Relaxed structures from a DFT study of these cases:
- MoCl5 adsorbed on a full inhibitor layer of octylphosphonic acid (bound by OctPO3H2 → PC8H18O3* + ½ H2; 5.0 per nm²) on bare TiN(100)
- the reaction MoCl5 → MoCl4* + Cl* at a full inhibitor layer of octylphosphonic acid (bound by OctPO3H2 → PC8H18O3* + ½ H2; 5.0 per nm²) on bare TiN(100)
- the reaction [C8H17O3P]H* + MoCl5 → [C8H17O3P]MoCl4* + HCl at a full inhibitor layer of octylphosphonic acid (bound by OctPO3H2 → PC8H18O3* + ½ H2; 5.0 per nm²) on bare TiN(100)
- MoCl5 adsorbed on a full inhibitor layer of octylphosphonic acid (bound by OctPO3H2 → PC8H18O3* + ½ H2; 5.0 per nm²), less one molecule per cell, on bare TiN(100)
- the reaction MoCl5 → MoCl4* + Cl* at a full inhibitor layer of octylphosphonic acid (bound by OctPO3H2 → PC8H18O3* + ½ H2; 5.0 per nm²), less one molecule per cell, on bare TiN(100)
- the reaction [C8H17O3P]H* + MoCl5 → [C8H17O3P]MoCl4* + HCl at a full inhibitor layer of octylphosphonic acid (bound by OctPO3H2 → PC8H18O3* + ½ H2; 5.0 per nm²), less one molecule per cell, on bare TiN(100)

They can include metastable forms and reference structures, such as a clean host or a free molecule. Learned potentials proposed many of the starting structures, and made any amorphous part.

A slab (C64H144N80O24P8Ti80), relaxed in r2SCAN+rVV10 with the first 80 atoms held:
400
Lattice="13.3585 0 0 0 13.3585 0 0 0 32.5" pbc="T T F"
N 0 0 6
N 6.679 0 6
Ti 4.676 0.668 6
Ti 11.355 0.668 6
N 2.672 1.336 6
N 9.351 1.336 6
Ti 0.668 2.004 6
Ti 7.347 2.004 6
N 5.343 2.672 6
N 12.023 2.672 6
Ti 3.34 3.34 6
Ti 10.019 3.34 6
N 1.336 4.008 6
N 8.015 4.008 6
Ti 6.011 4.676 6
Ti 12.691 4.676 6
N 4.008 5.343 6
N 10.687 5.343 6
Ti 2.004 6.011 6
Ti 8.683 6.011 6
N 0 6.679 6
N 6.679 6.679 6
Ti 4.676 7.347 6
Ti 11.355 7.347 6
N 2.672 8.015 6
N 9.351 8.015 6
Ti 0.668 8.683 6
Ti 7.347 8.683 6
N 5.343 9.351 6
N 12.023 9.351 6
Ti 3.34 10.019 6
Ti 10.019 10.019 6
N 1.336 10.687 6
N 8.015 10.687 6
Ti 6.011 11.355 6
Ti 12.691 11.355 6
N 4.008 12.023 6
N 10.687 12.023 6
Ti 2.004 12.691 6
Ti 8.683 12.691 6
Ti 0 0 8.112
Ti 6.679 0 8.112
N 4.676 0.668 8.112
N 11.355 0.668 8.112
Ti 2.672 1.336 8.112
Ti 9.351 1.336 8.112
N 0.668 2.004 8.112
N 7.347 2.004 8.112
Ti 5.343 2.672 8.112
Ti 12.023 2.672 8.112
N 3.34 3.34 8.112
N 10.019 3.34 8.112
Ti 1.336 4.008 8.112
Ti 8.015 4.008 8.112
N 6.011 4.676 8.112
N 12.691 4.676 8.112
Ti 4.008 5.343 8.112
Ti 10.687 5.343 8.112
N 2.004 6.011 8.112
N 8.683 6.011 8.112
Ti 0 6.679 8.112
Ti 6.679 6.679 8.112
N 4.676 7.347 8.112
N 11.355 7.347 8.112
Ti 2.672 8.015 8.112
Ti 9.351 8.015 8.112
N 0.668 8.683 8.112
N 7.347 8.683 8.112
Ti 5.343 9.351 8.112
Ti 12.023 9.351 8.112
N 3.34 10.019 8.112
N 10.019 10.019 8.112
Ti 1.336 10.687 8.112
Ti 8.015 10.687 8.112
N 6.011 11.355 8.112
N 12.691 11.355 8.112
Ti 4.008 12.023 8.112
Ti 10.687 12.023 8.112
N 2.004 12.691 8.112
N 8.683 12.691 8.112
N -0.001 0 10.237
Ti 4.699 0.67 10.228
Ti 11.33 0.667 10.22
N 2.672 1.335 10.235
Ti 0.653 2.03 10.217
Ti 7.363 2.009 10.228
Ti 10.031 3.341 10.231
Ti 3.346 3.355 10.219
Ti 6.001 4.66 10.226
Ti 12.685 4.672 10.23
Ti 1.99 6.004 10.239
Ti 8.698 5.987 10.216
N 6.679 6.68 10.237
Ti 4.652 7.345 10.221
Ti 11.378 7.352 10.234
N 9.351 8.015 10.237
Ti 0.681 8.687 10.229
Ti 7.332 8.71 10.22
Ti 3.351 10.018 10.228
Ti 10.024 10.034 10.221
N 1.338 10.684 10.247
Ti 6.004 11.349 10.227
Ti 12.679 11.341 10.228
Ti 2.019 12.666 10.213
Ti 8.668 12.685 10.24
N 6.682 0 10.263
N 9.347 1.335 10.265
N 5.348 2.668 10.251
N 12.019 2.669 10.26
N 1.334 4.01 10.258
N 8.018 4.006 10.253
N 4.002 5.346 10.258
N 10.693 5.347 10.255
N 0.002 6.68 10.263
N 2.668 8.012 10.262
N 5.34 9.346 10.262
N 12.027 9.35 10.252
N 8.013 10.69 10.259
N 4.013 12.025 10.254
N 10.68 12.026 10.255
Ti 2.671 1.333 12.213
Ti 6.681 6.679 12.215
Ti 9.353 8.016 12.218
Ti 0 13.354 12.217
N 11.364 0.642 12.284
N 4.664 0.691 12.31
N 0.675 1.984 12.336
N 7.356 1.994 12.294
Ti 5.358 2.687 12.346
N 3.346 3.316 12.293
N 10.022 3.359 12.307
N 6.002 4.699 12.308
N 12.695 4.66 12.304
N 1.991 6.018 12.327
N 8.68 6.03 12.336
N 4.688 7.32 12.288
N 11.344 7.373 12.324
N 0.676 8.677 12.302
N 7.351 8.665 12.345
Ti 12.042 9.377 12.344
N 3.338 10.032 12.301
N 10.024 10 12.297
Ti 1.358 10.705 12.342
N 6.015 11.336 12.295
N 12.687 11.381 12.311
N 2 12.708 12.33
N 8.668 12.702 12.327
Ti 6.676 0.002 12.371
Ti 9.348 1.34 12.405
Ti 12.041 2.661 12.398
Ti 1.32 3.986 12.387
Ti 8.034 4.027 12.368
Ti 3.982 5.333 12.361
Ti 10.684 5.353 12.36
Ti 13.353 6.686 12.369
Ti 2.667 8.008 12.393
Ti 5.35 9.342 12.407
Ti 7.997 10.661 12.388
Ti 4 12.027 12.378
Ti 10.653 12.019 12.352
O 9.568 1.438 14.388
O 11.921 2.444 14.386
O 5.594 2.82 14.422
O 1.498 3.985 14.393
O 7.891 3.965 14.361
O 10.842 5.464 14.43
O 2.878 8.053 14.376
O 5.179 9.168 14.399
O 12.285 9.587 14.443
O 1.261 10.666 14.404
O 8.168 10.682 14.396
O 4.15 12.12 14.37
O 3.752 5.168 14.479
O 13.128 6.632 14.472
O 10.407 11.888 14.47
O 6.437 13.277 14.462
H 11.748 11.934 15.077
H 4.875 1.696 15.167
P 10.672 2.109 15.196
P 6.653 3.656 15.17
H 5.077 5.103 15.165
P 11.827 6.324 15.223
H 11.58 8.464 15.162
P 3.959 8.735 15.206
P 13.315 10.472 15.163
P 5.129 12.927 15.201
H 10.21 4.207 15.274
P 2.5 4.724 15.26
H 1.137 6.376 15.343
H 2.677 10.433 15.329
P 9.16 11.444 15.257
H 7.751 13.054 15.336
O 12.702 11.887 15.443
O 5.987 5.007 15.614
O 11.127 7.676 15.613
O 4.449 0.916 15.65
O 10.143 3.419 15.878
O 1.819 5.963 15.943
O 3.296 9.959 15.939
O 8.468 12.679 15.931
H 4.833 6.784 16.161
H 11.255 0.103 16.302
H 7.731 1.953 16.33
H 3.505 2.853 16.302
H 10.097 9.536 16.301
H 6.19 11.241 16.408
H 12.8 4.63 16.494
H 0.921 8.834 16.495
C 11.086 1.126 16.624
C 4.51 7.735 16.576
H 6.458 8.624 16.622
C 7.081 2.771 16.66
C 2.913 3.693 16.665
C 0.317 9.716 16.739
C 9.577 10.424 16.664
C 5.478 12.02 16.704
H 13.186 1.564 16.762
C 12.172 5.485 16.769
H 6.156 2.316 17.031
H 1.951 3.266 16.975
H 8.602 10.073 17.023
H 4.554 11.495 16.953
H 11.225 5.064 17.116
H 3.647 7.532 17.217
H 12.733 9.346 17.156
H 10.19 1.113 17.254
C 5.67 8.368 17.341
H 1.862 11.146 17.282
C 12.296 1.643 17.396
H 8.638 4.077 17.37
H 4.533 4.833 17.534
H 0.314 6.868 17.52
H 11.323 11.422 17.456
H 6.773 0.151 17.618
H 12.169 2.705 17.633
C 7.758 3.574 17.768
H 5.351 9.309 17.799
C 1.052 10.59 17.758
C 10.343 11.084 17.808
C 3.595 4.371 17.853
C 12.815 6.303 17.889
C 5.984 12.813 17.909
H 6.406 6.452 17.978
H 7.079 4.35 18.131
H 8.271 8.035 18.055
H 9.812 11.982 18.146
H 2.962 5.18 18.233
H 0.366 11.339 18.165
H 5.163 0.057 18.315
H 12.09 7.031 18.271
C 6.254 7.448 18.409
H 2.177 8.894 18.402
H 12.532 13.147 18.444
H 8.516 1.698 18.505
H 4.457 2.529 18.558
H 0.591 4.627 18.595
H 10.979 9.192 18.616
H 7.432 11.39 18.581
C 12.494 0.857 18.683
H 1.272 1.035 18.847
C 8.168 2.654 18.918
C 7.589 7.983 18.912
C 1.621 9.717 18.868
C 3.891 3.376 18.97
C 13.283 5.39 19.018
C 10.53 10.127 18.979
C 6.537 11.882 18.983
H 10.173 3.361 19.205
H 5.539 7.33 19.233
H 5.818 11.078 19.185
H 11.612 0.99 19.324
H 2.952 2.949 19.346
H 7.454 9.016 19.259
H 3.383 10.875 19.29
H 12.424 4.846 19.434
H 0.796 9.246 19.421
H 9.55 9.846 19.38
C 0.384 1.237 19.461
H 7.287 2.409 19.523
H 0.385 2.318 19.659
H 5.604 4.43 19.724
H 8.303 6.119 19.705
H 1.522 6.65 19.713
H 12.371 10.979 19.681
C 9.266 3.216 19.808
C 2.547 10.428 19.843
C 8.251 7.169 20.016
H 7.454 0.133 20.086
C 4.679 3.989 20.118
C 0.66 6.116 20.136
H 9.291 7.503 20.128
C 11.394 10.699 20.091
H 8.983 4.209 20.175
H 2.022 11.261 20.328
C 6.888 12.576 20.293
H 3.614 8.65 20.411
H 10.953 11.634 20.465
H 9.777 1.296 20.645
H 4.114 4.824 20.554
H 0.011 6.888 20.57
H 0.435 12.76 20.573
H 8.662 11.454 20.733
C 0.487 0.478 20.776
H 5.499 2.104 20.753
H 1.75 4.382 20.786
H 5.966 12.894 20.799
H 11.961 8.772 20.852
C 3.079 9.473 20.905
H 2.631 0.541 20.966
C 9.578 2.318 20.998
H 11.658 2.828 21.199
C 5.033 2.988 21.209
C 1.141 5.178 21.236
C 11.608 9.734 21.248
C 7.708 11.689 21.223
H 6.572 6.807 21.335
H 12.965 0.705 21.391
C 7.566 7.272 21.373
H 2.229 9.006 21.422
H 4.867 10.554 21.435
H 7.198 10.726 21.359
C 1.746 0.779 21.573
H 8.688 2.246 21.636
H 7.399 8.332 21.609
H 4.118 2.621 21.689
H 0.278 4.675 21.692
H 10.649 9.525 21.74
H 1.801 1.858 21.776
C 10.758 2.803 21.828
H 6.886 3.917 21.759
H 0.213 10.43 21.753
H 2.81 6.388 21.857
C 3.99 10.124 21.935
H 10.581 3.841 22.141
C 5.974 3.562 22.257
H 8.514 5.571 22.288
C 1.957 5.873 22.318
C 12.615 10.254 22.263
H 3.466 10.968 22.401
C 8.374 6.638 22.499
H 9.378 7.08 22.508
H 8.412 13.31 22.452
H 5.011 8.339 22.567
H 12.294 11.236 22.637
C 7.985 12.308 22.585
H 11.177 0.904 22.749
H 5.518 4.45 22.715
H 1.745 12.296 22.673
H 1.353 6.662 22.787
C 1.812 0.01 22.886
H 6.766 1.666 22.87
H 3.058 4.132 22.915
H 9.905 11.418 22.929
H 13.111 8.322 23.05
C 4.442 9.158 23.022
H 3.971 0.074 23.098
C 11.025 1.946 23.059
H 7.038 12.451 23.121
H 13.131 2.427 23.243
C 6.349 2.563 23.343
C 2.467 4.922 23.393
C 12.845 9.313 23.437
C 8.936 11.477 23.437
H 0.928 0.249 23.488
H 3.558 8.694 23.476
H 8.565 10.446 23.498
C 3.075 0.306 23.681
H 10.132 1.942 23.694
H 6.195 10.252 23.68
H 8.245 3.487 23.847
H 1.525 9.925 23.841
H 3.124 1.365 23.949
H 5.443 2.233 23.862
C 12.227 2.432 23.858
H 1.617 4.419 23.867
H 6.717 6.386 23.874
C 7.722 6.817 23.862
H 4.164 6.13 23.992
H 11.906 9.183 23.988
H 7.628 7.878 24.109
C 5.278 9.832 24.101
H 12.073 3.457 24.206
C 7.343 3.126 24.349
C 3.311 5.622 24.449
C 0.578 9.807 24.376
H 4.724 10.653 24.564
H 3.119 13.084 24.606
H 12.414 1.806 24.733
H 8.298 6.337 24.655
H 0.319 10.781 24.8
C 9.124 12.041 24.838
H 9.515 13.061 24.796
H 6.913 3.971 24.892
H 5.562 9.132 24.889
H 2.728 6.381 24.979
H 7.645 2.375 25.082
H 3.698 4.92 25.191
H 0.748 9.116 25.204
H 9.82 11.44 25.426
H 8.173 12.074 25.376

A slab (C64H144N80O24P8Ti80), relaxed in r2SCAN+rVV10 with the first 80 atoms held:
400
Lattice="13.3585 0 0 0 13.3585 0 0 0 32.5" pbc="T T F"
N 0 0 6
N 6.679 0 6
Ti 4.676 0.668 6
Ti 11.355 0.668 6
N 2.672 1.336 6
N 9.351 1.336 6
Ti 0.668 2.004 6
Ti 7.347 2.004 6
N 5.343 2.672 6
N 12.023 2.672 6
Ti 3.34 3.34 6
Ti 10.019 3.34 6
N 1.336 4.008 6
N 8.015 4.008 6
Ti 6.011 4.676 6
Ti 12.691 4.676 6
N 4.008 5.343 6
N 10.687 5.343 6
Ti 2.004 6.011 6
Ti 8.683 6.011 6
N 0 6.679 6
N 6.679 6.679 6
Ti 4.676 7.347 6
Ti 11.355 7.347 6
N 2.672 8.015 6
N 9.351 8.015 6
Ti 0.668 8.683 6
Ti 7.347 8.683 6
N 5.343 9.351 6
N 12.023 9.351 6
Ti 3.34 10.019 6
Ti 10.019 10.019 6
N 1.336 10.687 6
N 8.015 10.687 6
Ti 6.011 11.355 6
Ti 12.691 11.355 6
N 4.008 12.023 6
N 10.687 12.023 6
Ti 2.004 12.691 6
Ti 8.683 12.691 6
Ti 0 0 8.112
Ti 6.679 0 8.112
N 4.676 0.668 8.112
N 11.355 0.668 8.112
Ti 2.672 1.336 8.112
Ti 9.351 1.336 8.112
N 0.668 2.004 8.112
N 7.347 2.004 8.112
Ti 5.343 2.672 8.112
Ti 12.023 2.672 8.112
N 3.34 3.34 8.112
N 10.019 3.34 8.112
Ti 1.336 4.008 8.112
Ti 8.015 4.008 8.112
N 6.011 4.676 8.112
N 12.691 4.676 8.112
Ti 4.008 5.343 8.112
Ti 10.687 5.343 8.112
N 2.004 6.011 8.112
N 8.683 6.011 8.112
Ti 0 6.679 8.112
Ti 6.679 6.679 8.112
N 4.676 7.347 8.112
N 11.355 7.347 8.112
Ti 2.672 8.015 8.112
Ti 9.351 8.015 8.112
N 0.668 8.683 8.112
N 7.347 8.683 8.112
Ti 5.343 9.351 8.112
Ti 12.023 9.351 8.112
N 3.34 10.019 8.112
N 10.019 10.019 8.112
Ti 1.336 10.687 8.112
Ti 8.015 10.687 8.112
N 6.011 11.355 8.112
N 12.691 11.355 8.112
Ti 4.008 12.023 8.112
Ti 10.687 12.023 8.112
N 2.004 12.691 8.112
N 8.683 12.691 8.112
N -0.001 0.001 10.235
Ti 4.7 0.671 10.227
Ti 11.333 0.667 10.223
N 2.672 1.336 10.236
Ti 0.653 2.033 10.218
Ti 7.36 2.006 10.232
N 5.347 2.67 10.25
Ti 10.028 3.341 10.232
Ti 3.345 3.356 10.22
Ti 6.001 4.661 10.23
Ti 12.683 4.671 10.227
Ti 1.99 6.005 10.241
Ti 8.697 5.987 10.215
N 6.679 6.68 10.238
Ti 4.652 7.346 10.221
Ti 11.377 7.349 10.229
N 9.351 8.015 10.236
Ti 0.683 8.687 10.227
Ti 7.333 8.711 10.219
Ti 3.352 10.019 10.227
Ti 10.023 10.035 10.22
N 1.339 10.685 10.249
Ti 12.68 11.34 10.222
Ti 6.008 11.353 10.228
Ti 2.018 12.666 10.213
Ti 8.669 12.684 10.24
N 6.682 0 10.267
N 9.348 1.334 10.261
N 12.018 2.669 10.26
N 1.334 4.011 10.259
N 8.017 4.004 10.252
N 4.002 5.347 10.258
N 10.691 5.346 10.255
N 0.003 6.679 10.263
N 2.668 8.013 10.264
N 5.341 9.348 10.26
N 12.027 9.348 10.251
N 8.014 10.69 10.262
N 4.013 12.025 10.254
N 10.681 12.026 10.255
Ti 0 0.001 12.212
Ti 2.669 1.336 12.214
Ti 6.681 6.677 12.216
Ti 9.351 8.015 12.216
N 11.369 0.645 12.296
N 4.657 0.691 12.307
N 0.672 1.986 12.343
N 7.356 1.995 12.301
Ti 5.359 2.689 12.341
N 3.346 3.318 12.293
N 10.014 3.352 12.312
N 6.007 4.7 12.319
N 12.696 4.66 12.296
N 1.99 6.021 12.332
N 8.677 6.028 12.334
N 4.687 7.323 12.287
N 11.344 7.372 12.31
N 0.677 8.673 12.293
N 7.354 8.666 12.345
Ti 12.04 9.367 12.344
N 3.34 10.037 12.297
N 10.025 9.996 12.295
N 6.017 11.338 12.296
N 12.684 11.379 12.301
N 2 12.71 12.33
N 8.673 12.701 12.33
Ti 6.677 0.004 12.4
Ti 9.355 1.333 12.37
Ti 12.033 2.668 12.396
Ti 1.322 3.983 12.389
Ti 8.03 4.025 12.351
Ti 3.981 5.337 12.359
Ti 10.676 5.346 12.379
Ti 13.353 6.68 12.372
Ti 2.667 8.016 12.401
Ti 5.362 9.343 12.398
Ti 1.354 10.707 12.361
Ti 8.002 10.671 12.397
Ti 3.998 12.029 12.363
Ti 10.668 12.01 12.353
O 9.589 1.359 14.437
O 11.867 2.54 14.401
O 5.595 2.84 14.424
O 1.51 3.972 14.397
O 7.913 3.96 14.419
O 10.822 5.453 14.371
O 2.884 8.111 14.381
O 5.215 9.173 14.383
O 12.283 9.518 14.421
O 1.215 10.667 14.351
O 8.186 10.707 14.417
O 4.146 12.103 14.416
O 6.412 13.3 14.404
O 3.746 5.187 14.482
O 13.111 6.607 14.467
O 10.467 11.836 14.457
H 11.549 8.414 15.146
H 4.863 1.708 15.165
P 10.673 2.108 15.233
P 6.629 3.677 15.191
H 5.056 5.133 15.158
P 11.791 6.28 15.195
P 3.979 8.791 15.193
P 13.34 10.356 15.168
H 11.771 11.814 15.166
P 5.161 12.952 15.195
H 8.807 0.176 15.309
H 9.328 3.766 15.338
P 2.494 4.738 15.261
H 1.071 6.346 15.326
H 3.455 10.861 15.308
P 9.211 11.44 15.259
O 4.445 0.925 15.643
O 5.977 5.04 15.599
O 11.1 7.632 15.609
O 12.677 11.706 15.62
O 9.973 3.32 15.947
O 1.79 5.973 15.92
O 3.412 10.07 15.908
O 8.651 12.754 15.91
H 4.88 6.859 16.139
H 11.856 0.324 16.196
H 3.591 2.933 16.333
H 1.157 8.73 16.349
H 10.169 9.571 16.347
H 7.712 2.007 16.402
H 6.197 11.246 16.393
H 12.758 4.568 16.451
C 11.248 1.13 16.608
C 4.461 7.767 16.564
C 7.027 2.808 16.7
C 2.933 3.732 16.679
C 12.115 5.412 16.726
C 0.44 9.497 16.661
C 9.581 10.424 16.693
C 5.549 12.073 16.706
H 6.367 8.707 16.895
H 6.11 2.317 17.035
H 1.997 3.239 16.967
H 11.159 4.977 17.024
H 12.911 8.976 17.029
H 8.616 10.005 17.002
H 4.618 11.614 17.045
H 10.371 0.668 17.07
H 3.555 7.476 17.103
H 12.958 2.311 17.207
H 1.706 11.131 17.316
H 7.066 0.028 17.518
H 8.363 4.354 17.462
H 0.261 6.743 17.54
C 5.488 8.419 17.484
H 11.149 11.667 17.52
H 4.422 5.024 17.571
C 12.052 1.893 17.66
C 7.627 3.638 17.838
C 1.033 10.39 17.754
C 3.538 4.46 17.879
C 12.718 6.223 17.87
H 5.081 9.341 17.911
C 10.261 11.131 17.868
C 6.173 12.86 17.856
H 11.468 2.739 18.038
H 5.461 0.254 18.215
H 6.255 6.533 18.163
H 12.003 6.99 18.188
H 2.598 9.026 18.248
H 0.226 10.946 18.242
H 6.832 4.225 18.311
H 2.82 5.192 18.265
H 9.582 11.888 18.277
H 13.034 0.145 18.438
H 9.064 2.139 18.358
H 4.679 2.783 18.592
C 5.904 7.475 18.602
H 11.375 9.424 18.552
H 7.219 11.141 18.598
H 0.365 4.517 18.709
C 12.412 0.968 18.814
C 1.796 9.557 18.772
C 8.279 2.718 18.861
H 7.901 8.196 18.91
C 3.94 3.491 18.987
C 10.678 10.162 18.97
C 6.55 11.918 18.993
C 13.077 5.336 19.055
H 11.489 0.5 19.182
H 7.536 1.986 19.2
H 5.021 7.222 19.205
H 1.134 8.785 19.182
H 3.075 2.882 19.281
H 9.808 9.59 19.315
H 5.654 11.388 19.345
H 12.17 4.857 19.448
C 6.988 8.047 19.501
H 2.994 11.189 19.5
H 0.736 2.017 19.664
H 9.654 4.124 19.748
H 1.353 6.527 19.775
H 12.11 11.546 19.784
H 8.112 13.146 19.818
H 5.258 4.933 19.893
H 6.689 9.041 19.858
C 2.401 10.36 19.912
C 13.112 1.647 19.983
C 8.871 3.423 20.071
C 4.519 4.189 20.212
C 0.425 6.092 20.171
H 4.13 9.123 20.239
C 11.337 10.862 20.153
C 7.232 12.595 20.174
H 12.54 2.532 20.293
H 7.481 6.134 20.345
H 13.164 6.941 20.489
H 1.601 10.821 20.505
H 10.2 1.815 20.618
H 8.097 4.032 20.555
H 12.746 9.318 20.636
H 6.561 13.345 20.616
H 6.02 2.734 20.695
H 3.726 4.754 20.721
C 7.292 7.157 20.696
H 10.599 11.495 20.663
C 3.281 9.508 20.819
H 8.345 10.866 20.773
H 9.394 7.545 20.908
H 0.452 13.172 20.852
C 9.432 2.441 21.092
H 1.334 4.355 21.057
H 2.715 8.626 21.147
C 13.248 0.7 21.168
C 5.173 3.226 21.192
C 11.969 9.9 21.151
C 7.668 11.595 21.236
H 2.626 13.12 21.192
H 6.401 7.096 21.335
H 12.248 0.331 21.423
H 8.631 1.755 21.393
H 4.468 2.427 21.445
C 0.757 5.231 21.381
H 2.251 2.22 21.481
C 8.484 7.626 21.518
H 11.221 9.172 21.49
H 6.797 11.019 21.576
H 4.328 11.161 21.714
H 13.188 4.836 21.817
H 8.371 8.691 21.757
H 2.474 6.363 22.013
C 3.794 10.258 22.038
H 13.27 11.381 22.018
C 2.827 0.249 22.148
H 10.888 3.709 22.051
H 9.197 12.843 22.099
H 3.904 0.42 22.204
H 6.367 4.692 22.226
C 2.036 1.539 22.311
C 10.011 3.109 22.331
C 0.529 1.309 22.413
C 1.536 5.989 22.448
H 5.584 9.11 22.376
C 12.586 10.595 22.358
C 8.358 12.221 22.44
C 5.658 3.891 22.473
H 0.032 2.261 22.637
H 8.644 5.767 22.569
H 2.937 10.611 22.624
H 9.276 3.818 22.732
H 0.968 6.877 22.747
H 0.814 9.2 22.716
C 8.666 6.836 22.807
H 7.151 2.418 22.932
H 10.826 6.93 22.908
C 4.702 9.436 22.942
H 9.597 10.54 22.911
H 11.801 11.109 22.927
H 2.569 12.897 22.938
H 7.666 12.906 22.948
H 11.08 1.379 23.039
H 4.81 4.38 22.971
H 2.374 2.052 23.217
H 4.179 8.521 23.245
H 0.337 0.654 23.272
C 13.346 9.65 23.279
C 10.388 2.131 23.435
C 6.316 2.914 23.44
H 2.403 4.259 23.374
C 8.877 11.185 23.428
H 7.806 7.019 23.463
C 9.961 7.164 23.535
H 12.691 8.821 23.574
H 9.49 1.582 23.744
H 5.601 2.121 23.691
C 1.856 5.157 23.681
H 8.053 10.53 23.734
H 10.013 8.228 23.783
H 5.663 11.132 23.889
H 0.92 4.804 24.131
C 5.135 10.218 24.175
H 1.185 11.177 24.246
H 3.634 6.23 24.302
H 11.928 3.343 24.363
H 10.361 12.453 24.375
H 7.54 4.368 24.483
H 10.061 6.599 24.464
C 0.529 10.346 24.52
C 11.009 2.82 24.641
C 6.813 3.584 24.713
C 2.668 5.925 24.714
C 9.529 11.803 24.657
H 5.798 9.637 24.819
H 4.267 10.517 24.768
H 2.143 6.832 25.027
H 10.323 3.561 25.06
H 13.073 10.758 25.122
H 1.101 9.665 25.152
H 8.813 12.412 25.215
H 5.987 4.054 25.254
H 9.916 11.039 25.335
H 11.257 2.109 25.431
H 7.292 2.871 25.387
H 2.86 5.326 25.606
